Calculated properties

clean Ru(0001), bis(hexafluoroacetylacetonato)copper adsorbed on a full inhibitor layer of aniline (bound by aniline → C6H6N* + ½ H2; 1.9 per nm²), less one molecule per cell,, 1.57 nm² cell
functional: transition-state theory on r²SCAN+rVV10
remark: not checked against measurements; with estimated vibrations
k_B T² d ln k_des/dT for molecular desorption at 250 °C: 3.97 eV
log10(ν_des / s⁻¹) for desorption of the intact molecule at 250 °C: 21.3
lg(k_des/s⁻¹), molecular desorption, T = 150 °C: -26.0
lg(k_des/s⁻¹), molecular desorption, T = 250 °C: -16.9
lg(k_des/s⁻¹), molecular desorption, T = 350 °C: -10.8

methylated amorphous SiO2 (a model of SiOCH), with 2.8 Si-CH3 and 1.4 OH per nm², carrying the product of Mo(CO)6 → Mo(CO)5* + CO, H2 adsorbed, 1.45 nm² cell
functional: transition-state theory on HSE06-D3(BJ)//r²SCAN+rVV10
remark: not checked against measurements; one patch of a glass that a learned potential made; the slab may have a lower form
k_B T² d ln k_des/dT for molecular desorption at 250 °C: 0.03 eV
lg(k_des/s⁻¹), molecular desorption, T = 150 °C: 12.1
lg(k_des/s⁻¹), molecular desorption, T = 250 °C: 12.2
lg(k_des/s⁻¹), molecular desorption, T = 350 °C: 12.3
lg(k_des/s⁻¹), molecular desorption, T = 450 °C: 12.3

amorphous Ta2O5 with 4.7 OH per nm², carrying the product of O-H* + Ru(EtCp)(NC4H4) → O-Ru(EtCp)* + pyrrole, reaction Ru(EtCp)* + H2 → RuH* + EtCpH, 1.27 nm² cell, gas at 10 Pa
functional: transition-state theory on r²SCAN+rVV10
remark: not checked against measurements; one patch of a glass that a learned potential made; the slab has a lower form
−k_B d ln k_des/d(1/T) of the gaseous product at 250 °C: 1.99 eV
log10 of the product desorption prefactor in s⁻¹ (250 °C): 18.8
decadic logarithm of the rate constant for release of the gaseous product from the surface in s⁻¹ at 250 °C: -0.3

disordered RuO2 layer on Ru(0001), with 3.8 OH per nm² (a model of ruthenium's native oxide), reaction O-H* + Mo(NtBu)2(NMe2)2 → O-Mo(NtBu)(NHtBu)(NMe2)2* (Mo(NtBu)2(NMe2)2 = bis(tert-butylimido)bis(dimethylamido)molybdenum), 1.57 nm² cell, gas at 10 Pa
functional: transition-state theory on optB88-vdW//r²SCAN+rVV10
remark: r2SCAN+rVV10 missed its lab check on sticking probabilities; a structure isn't fully relaxed; includes a change of the surface's moments; its electronic state is in doubt; one patch of a glass that a learned potential made; with estimated vibrations
log10(k/s⁻¹) from the adsorbed state at 250 °C: 4.9

a-HfO2 slab with 6.7 surface OH per nm², reaction O-[C3H9Si]* + ZrCp(NMe2)3 → O-Zr(C5H5)(NMe2)2* + [C3H9Si]NMe2 (ZrCp(NMe2)3 = (cyclopentadienyl)tris(dimethylamido)zirconium) at a full inhibitor layer of (dimethylamino)trimethylsilane (bound by SiMe3(NMe2) + H* → SiC3H9* + C2H7N; 2.5 per nm²), 1.19 nm² cell
functional: rev-vdW-DF2//r²SCAN+rVV10
remark: not checked against measurements; a higher saddle may lie on the way; from a constrained structure, not a true saddle; one patch of a glass that a learned potential made
ΔE_TS (vs. separated reactants): 2.17 eV
activation energy E_a referenced to the adsorbed state: 2.85 eV

clean TiN(100), (1,3-cyclohexadiene)(p-cymene)ruthenium adsorbed, 1.16 nm² cell
functional: r²SCAN+rVV10
remark: crowded by its periodic images; the adsorbed molecule has a nearly broken bond
Δμ_z of the cell on adsorption, with z along the outward normal and positive meaning positive end outward: -0.15 e Å
ΔΦ_ads: 0.22 eV
shift in the adsorption energy due to zero-point vibrations: -0.04 eV

clean W(110), reaction [C6H6N]* + Hf(MeCp)2Me(OMe) → Me* + [C6H6N]Hf(MeCp)2(OMe)* (Hf(MeCp)2Me(OMe) = methoxo(methyl)bis(methylcyclopentadienyl)hafnium) at a full inhibitor layer of aniline (bound by aniline → C6H6N* + ½ H2; 2.7 per nm²), 1.48 nm² cell, gas at 10 Pa
functional: transition-state theory on r²SCAN+rVV10
remark: not checked against measurements; an unconfirmed saddle; with estimated vibrations
lg(A/s⁻¹) for the forward reaction of the adsorbed reactant, T = 250 °C: 9.7
log10(k/s⁻¹) from the adsorbed state at 250 °C: -1.9

(0001) surface of wurtzite CoO bearing 5.7 bridging OH groups per square nanometre, representing cobalt native oxide, reaction O-H* + MoO2Cl2 → O-MoO2Cl* + HCl at a full inhibitor layer of acetylacetone (enol) (bound by Hacac + OH* → C5H7O2* + H2O; 2.8 per nm²), less one molecule per cell,, 1.40 nm² cell
functional: r²SCAN+rVV10
remark: not checked against measurements; from a constrained structure, not a true saddle; other bonds change too; the true top may be higher
ΔE_TS (vs. separated reactants): -2.09 eV
increase in TS energy caused by the inhibitor, relative to the uninhibited surface, each at its best site: -0.45 eV